DFT results

Crystal; Case; Method; Remark; ¹⁷O quadrupolar coupling constant C_Q [MHz]
amorphous In-Ga-Zn oxide (In:Ga:Zn = 2:1:2); O atom (bonded to 3 In and 1 Zn at 2.10 to 2.24 Å), defect-free, quenched sample 6; r2SCAN with semicore states; "such values missed their lab check; a learned potential made the glass"; 2.18